Calculations on gaseous Ru(CO)4(thf) (name: tetracarbonyl(tetrahydrofuran)ruthenium) with B2GP-PLYP-D3(BJ)//ωB97X-D3(BJ) (remark: not checked against measurements) yield a vertical ionization energy of 7.87 eV, an adiabatic ionization energy of 6.89 eV, an adiabatic electron affinity (the anion is in loosely held pieces) of 1.59 eV and an anion vertical detachment energy (the anion is in loosely held pieces) of 2.72 eV. With PBE0-D3(BJ)//ωB97X-D3(BJ), we obtain for gaseous MoCl5(NMe3) (name: pentachloro(trimethylamine)molybdenum) (remark: not checked against measurements) a vertical ionization energy of 8.56 eV, an adiabatic ionization energy (the cation is in loosely held pieces) of 7.99 eV, a vertical electron affinity of 3.49 eV, an adiabatic electron affinity of 3.84 eV and an anion vertical detachment energy of 3.99 eV. With CCSD(T)//ωB97X-D3(BJ), we obtain for gaseous SiMeCl2 (name: dichloro(methyl)silicon) (remark: not checked against measurements) a vertical ionization energy of 8.47 eV, an adiabatic ionization energy of 7.26 eV, a vertical electron affinity of 1.33 eV and an anion vertical detachment energy of 3.00 eV. Calculations on gaseous PH2(SiH3) (name: (silyl)phosphine) with CCSD(T)//ωB97X-D3(BJ) (remark: not checked against measurements) yield a vertical ionization energy of 9.93 eV and an adiabatic ionization energy of 9.01 eV. Calculations on gaseous MoH2Cl (name: chlorodihydridomolybdenum) with CCSD(T)//ωB97X-D3(BJ) (remark: not checked against measurements) yield a vertical ionization energy of 8.92 eV, an adiabatic ionization energy (the cation is rearranged) of 8.05 eV, a vertical electron affinity of 1.26 eV, an adiabatic electron affinity of 2.03 eV and an anion vertical detachment energy of 2.67 eV. With PBE0-D3(BJ)//ωB97X-D3(BJ), we obtain for gaseous Ru(EtCp)(CO) (name: carbonyl(ethylcyclopentadienyl)ruthenium) (remark: not checked against measurements) a vertical ionization energy of 6.49 eV, an adiabatic ionization energy of 6.29 eV, a vertical electron affinity of 0.90 eV, an adiabatic electron affinity of 1.17 eV and an anion vertical detachment energy of 1.32 eV. With ωB97M-V//ωB97X-D3(BJ), we obtain for gaseous Mo(PF3) (name: (trifluorophosphine)molybdenum) (remark: not checked against measurements; a ground state's spin is unsure) a vertical ionization energy of 6.70 eV and an adiabatic ionization energy of 6.04 eV. With PBE0-D3(BJ)//ωB97X-D3(BJ), we obtain for gaseous TaCl4(NSi2H6) (name: tetrachloro(disilylamido)tantalum) (remark: not checked against measurements) a vertical ionization energy of 10.15 eV, an adiabatic ionization energy of 9.15 eV, a vertical electron affinity of 1.95 eV, an adiabatic electron affinity of 2.24 eV and an anion vertical detachment energy of 2.59 eV. Calculations on gaseous AlMe2(NiPr2) (name: (diisopropylamido)dimethylaluminium) with B2GP-PLYP-D3(BJ)//ωB97X-D3(BJ) yield a vertical ionization energy of 7.82 eV. With PBE0-D3(BJ)//ωB97X-D3(BJ), we obtain for gaseous InMe(SMe) (name: (methanethiolato)(methyl)indium) (remark: not checked against measurements) a vertical ionization energy of 7.21 eV, an adiabatic ionization energy of 6.32 eV, a vertical electron affinity of 1.27 eV, an adiabatic electron affinity of 1.75 eV and an anion vertical detachment energy of 1.99 eV. With PBE0-D3(BJ)//ωB97X-D3(BJ), we obtain for gaseous GeClI3 (name: chlorotriiodogermane) a vertical ionization energy of 9.27 eV. Calculations on gaseous In(hfac) (name: (hexafluoroacetylacetonato)indium) with r2SCAN-D4//ωB97X-D3(BJ) (remark: not checked against measurements) yield a vertical ionization energy of 9.35 eV, an adiabatic ionization energy of 8.99 eV, a vertical electron affinity of 1.05 eV, an adiabatic electron affinity of 1.71 eV and an anion vertical detachment energy of 2.12 eV. With PBE0-D3(BJ)//ωB97X-D3(BJ), we obtain for gaseous InMe2(OH2) (name: aquadimethylindium) (remark: not checked against measurements) a vertical ionization energy of 6.40 eV, an adiabatic ionization energy of 5.14 eV, a vertical electron affinity of 0.49 eV, an adiabatic electron affinity (the anion is in loosely held pieces) of 1.33 eV and an anion vertical detachment energy (the anion is in loosely held pieces) of 1.81 eV. Calculations on gaseous ScS (name: scandium monosulfide) with B2GP-PLYP-D3(BJ)//ωB97X-D3(BJ) (remark: not checked against measurements) yield a vertical ionization energy of 6.55 eV, an adiabatic ionization energy of 6.58 eV, a vertical electron affinity of 1.48 eV, an adiabatic electron affinity of 1.55 eV and an anion vertical detachment energy of 1.55 eV. Calculations on gaseous RuO2Br2 (name: dibromodioxoruthenium) with ωB97M-V//ωB97X-D3(BJ) (remark: not checked against measurements; unsure, as CCSD(T) disagrees) yield a vertical ionization energy of 10.31 eV, a vertical electron affinity of 3.15 eV and an anion vertical detachment energy of 3.83 eV. Calculations on gaseous Si(SiH3)Cl2 (name: dichloro(silyl)silicon) with B2GP-PLYP-D3(BJ)//ωB97X-D3(BJ) (remark: not checked against measurements) yield a vertical ionization energy of 8.21 eV, a vertical electron affinity of 1.56 eV, an adiabatic electron affinity of 2.37 eV and an anion vertical detachment energy of 3.02 eV. With B2GP-PLYP-D3(BJ)//ωB97X-D3(BJ), we obtain for gaseous CaMe (name: methylcalcium) (remark: not checked against measurements) a vertical ionization energy of 5.50 eV, an adiabatic ionization energy of 5.50 eV, a vertical electron affinity of 0.79 eV, an adiabatic electron affinity of 0.84 eV and an anion vertical detachment energy of 0.82 eV. Calculations on gaseous C2Cl4 (name: tetrachloroethylene) with ωB97M-V//ωB97X-D3(BJ) yield a vertical ionization energy of 9.32 eV, an adiabatic ionization energy of 9.05 eV and an adiabatic electron affinity of 0.57 eV. With r2SCAN-D4//ωB97X-D3(BJ), we obtain for gaseous Hf(NCO)4 (name: tetrakis(isocyanato)hafnium) (remark: not checked against measurements) a vertical ionization energy of 10.09 eV, an adiabatic ionization energy of 10.32 eV, a vertical electron affinity of 0.77 eV, an adiabatic electron affinity of 1.20 eV and an anion vertical detachment energy of 2.60 eV. Calculations on gaseous Mn(OH)(CO)3 (name: tricarbonyl(hydroxo)manganese) with B2GP-PLYP-D3(BJ)//ωB97X-D3(BJ) (remark: not checked against measurements; the double hybrid and the other functionals disagree) yield a vertical ionization energy of 9.57 eV. Calculations on gaseous ZnHI (name: hydridoiodozinc) with B2GP-PLYP-D3(BJ)//ωB97X-D3(BJ) (remark: not checked against measurements) yield a vertical ionization energy of 9.66 eV, an adiabatic ionization energy of 9.51 eV and an adiabatic electron affinity of 0.44 eV. Calculations on gaseous ZrF4 (name: zirconium tetrafluoride) with r2SCAN-D4//ωB97X-D3(BJ) yield a vertical ionization energy of 13.85 eV. With PBE0-D3(BJ)//ωB97X-D3(BJ), we obtain for gaseous IrF3Cl (name: chlorotrifluoroiridium) (remark: not checked against measurements) a vertical ionization energy of 11.69 eV, a vertical electron affinity of 3.99 eV, an adiabatic electron affinity of 4.20 eV and an anion vertical detachment energy of 4.47 eV. With PBE0-D3(BJ)//ωB97X-D3(BJ), we obtain for gaseous Ge(CF3) (name: (trifluoromethyl)germanium) (remark: not checked against measurements) a vertical ionization energy of 8.31 eV, an adiabatic ionization energy (the cation is rearranged) of 7.40 eV, a vertical electron affinity of 1.67 eV, an adiabatic electron affinity of 1.79 eV and an anion vertical detachment energy of 1.88 eV. With CCSD(T)//ωB97X-D3(BJ), we obtain for gaseous ZrClBr (name: bromochlorozirconium) (remark: not a one-electron transition, so may not be a spectrum's first strong band) a vertical ionization energy of 7.55 eV. With B2GP-PLYP-D3(BJ)//ωB97X-D3(BJ), we obtain for gaseous CFBrI2 (name: bromofluorodiiodomethane) a vertical ionization energy of 9.34 eV. With PBE0-D3(BJ)//ωB97X-D3(BJ), we obtain for gaseous SiCl(OMe)2 (name: chlorodimethoxosilicon) (remark: not checked against measurements) a vertical ionization energy of 8.21 eV, an adiabatic ionization energy of 6.77 eV, a vertical electron affinity of 0.87 eV, an adiabatic electron affinity of 1.91 eV and an anion vertical detachment energy of 2.85 eV. With PBE0-D3(BJ)//ωB97X-D3(BJ), we obtain for gaseous SiBr2I (name: dibromoiodosilyl radical) (remark: not checked against measurements) a vertical ionization energy of 8.46 eV, a vertical electron affinity of 2.14 eV, an adiabatic electron affinity of 3.04 eV and an anion vertical detachment energy of 3.64 eV. With PBE0-D3(BJ)//ωB97X-D3(BJ), we obtain for gaseous Rh(acac) (name: (acetylacetonato)rhodium) (remark: not checked against measurements; a ground state's spin is unsure) a vertical ionization energy of 6.96 eV, an adiabatic ionization energy of 6.83 eV, a vertical electron affinity of 0.50 eV, an adiabatic electron affinity of 0.63 eV and an anion vertical detachment energy of 0.72 eV. Calculations on gaseous SnCl(OH)2 (name: chlorodihydroxotin) with r2SCAN-D4//ωB97X-D3(BJ) (remark: not checked against measurements) yield a vertical ionization energy of 9.16 eV, an adiabatic ionization energy of 8.40 eV, a vertical electron affinity of 2.42 eV, an adiabatic electron affinity of 3.28 eV and an anion vertical detachment energy of 3.83 eV. Calculations on gaseous BMe(PH3) (name: methyl(phosphine)boron) with r2SCAN-D4//ωB97X-D3(BJ) (remark: not checked against measurements; a ground state's spin is unsure) yield a vertical ionization energy of 6.85 eV and an adiabatic electron affinity of 0.19 eV. With B2GP-PLYP-D3(BJ)//ωB97X-D3(BJ), we obtain for gaseous AlCl3 (name: aluminium trichloride) a vertical ionization energy of 11.77 eV and an adiabatic ionization energy of 11.38 eV.